DFT results

## ordered W0.875Mo0.125 [#166], neutral W vacancy (site 1 of 3), 32-atom supercell
r2SCAN+SOC results
density of states within about 0.4 eV of the Fermi level: 0.426 states/eV per atom

## Ge1 Nb1 Pt1 [#187], (11-20) surface plane, 6.5 Å thick
r2SCAN meta-GGA results
density of states within about 0.2 eV of the Fermi level: 0.778 states/eV per atom

## Al1 N1 Y3 [#63], (110) surface plane, 13.6 Å thick
HSE06 hybrid DFT results
work function: 2.8 eV

## Sr2Al2O5 [Ima2]
GGA-PBEsol results
calculated band gap: 3.0 eV

## Au1 Mg6 Pt5 [#10], Ag-for-Mg substitution (next to 2 Au, 4 Mg and 6 Pt), substituted fraction x = 1/12
MACE-MPA-0 (machine-learned potential) results
substitution energy: 1.4 eV

## C3 Si4 Sn3 [#1], neutral Si vacancy (site 3 of 4), 30-atom supercell
GGA-PBEsol results
remark: doubtful: a label or description may not fit the structure that was computed
density of states within about 0.4 eV of the Fermi level: 0.214 states/eV per atom

## Bi2 P1 Ti6, (10-10)-cut slab, with a thickness of about 12 Å, orientation given in the ordered crystal's own axes
HSE06 hybrid DFT results
calculated band gap: 0.0 eV

## Al4 Ir3 Rh1 [#139], (100) surface plane, 4.2 Å thick
r2SCAN+SOC results
remark: doubtful: it includes the strain energy of another functional's geometry
surface energy: 2.3 J/m²

## Se2 Te4 Zr3 [#164], Sn-for-Zr substitution (next to 6 Te), substituted fraction x = 1/12
HSE06+D3(BJ) results
density of states within about 0.4 eV of the Fermi level: 0.202 states/eV per atom

## Ni2 Ru5 [#166], (11-20) surface plane, 5.3 Å thick
HSE06 hybrid DFT results
remark: doubtful: it includes the strain energy of another functional's geometry
surface energy: 2.8 J/m²

## Ir1 Rh3 [#221], (111) surface plane, 8.8 Å thick
r2SCAN+SOC results
remark: doubtful
density of states within about 0.2 eV of the Fermi level: 1.366 states/eV per atom

## Mg1 O6 Sc2 Sn1 [#164]
BLYP results
mean electron mass: 0.60 electron masses

## GeTe2 [I-4]
GGA-PBEsol results
lattice constant a: 5.807 Å
lattice constant c: 11.17 Å

## In3 S2 Se2 [#12], (001) surface plane, 6.6 Å thick
r2SCAN+SOC results
density of states within about 0.2 eV of the Fermi level: 0.257 states/eV per atom

## Bi1 Ge2 Y2 [#127]
GGA-PBEsol results
density of states within about 0.4 eV of the Fermi level: 0.580 states/eV per atom

## wurtzite zinc monoselenide, Ru-for-Zn substitution, substituted fraction x = 1/18
TASK results
remark: doubtful: a missing or small moment may come from starting with too little spin, or none
net spin moment of the cell: 2 μB
largest spin moment on one atom: 1.559 μB